Simulation summary

## BaSrO2 (No. 227)
HSE06 results
theoretical bandgap energy: 3.9 eV

## Mo6Be2C7 (R-3m)
r2SCAN results
volume: 10 Å^3/atom

## In3AsSe2S (No. 8)
r2SCAN results
me*: 0.15 m_e

## K2PbH2S3 (P1)
at 0 K, r2SCAN+rVV10 results
max. clamped EO coefficient rij: 37.38 pm/V
n³r^S in the optimum orientation: 355.5 pm/V
max. n³r^S/ε (ε parallel to the field): 20.36 pm/V

## Ti3AsSe3 (P63/m)
r2SCAN results
formation energy per atom: -1.3 eV atom⁻¹

## Cs3Ag3As2 (No. 166)
r2SCAN+rVV10 results
theoretical density: 5.63 g/cm^3
formation energy ΔEcp relative to the most competing phases: -41 meV atom⁻¹
cohesive energy: 2.69 eV atom⁻¹

## CsGaOBr2 (No. 57)
r2SCAN results
formation energy per atom: -1.7 eV atom⁻¹

## YbIn2Te4 (No. 66)
r2SCAN+rVV10 results
volume: 33 Å^3/atom

## Ca2Rh2H5 (P4/mmm)
r2SCAN results
formation energy per atom: -0.6 eV atom⁻¹

## Ru2RhB4 (No. 166)
r2SCAN results
volume: 10 Å^3/atom

## Zr6OsPb2 (P-62m), element: Os
a learned potential, harmonic, on a structure that the potential relaxed and DFT didn't results
MLIP-predicted lowest ω_opt(Γ) (< 0 if imaginary): 70 cm⁻¹
ML-potential frequency of the top Gamma-point phonon excluding the LO shift: 209 cm⁻¹
minimum phonon frequency over cell-doubling q-points with a machine-learned interatomic potential (negative values denote imaginary frequencies): 28 cm⁻¹
largest imaginary phonon frequency from a machine-learning potential (given as negative, 0 if none): 0 cm⁻¹
maximum phonon frequency (machine-learning potential): 221 cm⁻¹
first moment of the normalised phonon DOS from a machine-learned potential: 128 cm⁻¹

## sodium alanate (No. 36)
r2SCAN results
theoretical density: 1.46 g/cm^3
formation energy ΔEcp relative to the most competing phases: 19 meV atom⁻¹
cohesive energy: 2.52 eV atom⁻¹
measured: NaAlH4 (tetragonal, I41/a): density = 1.28 g/cm³

## cotunnite strontium fluoride
r2SCAN results
theoretical density: 4.74 g/cm^3
formation energy ΔEcp relative to the most competing phases: 27 meV atom⁻¹
cohesive energy: 5.40 eV atom⁻¹
measured: SrF2 (Fm-3m): density = 4.24 g/cm³ (293 K), cohesive energy = 368.3 kcal/mol

## magnesium hexafluorozirconate (No. 148)
HSE06 results
theoretical bandgap energy: 9.2 eV

## Rb2GeTeSe2 (C2/m)
r2SCAN+rVV10 results
magnetization M: 0.0 μ_B/atom

## Na4HfMo4O16 (No. 88)
r2SCAN results
high-frequency relative permittivity: 3.27
lowest zone-center optical phonon frequency: 72 cm⁻¹
top of the phonon spectrum at Γ with the LO–TO correction applied: 963 cm⁻¹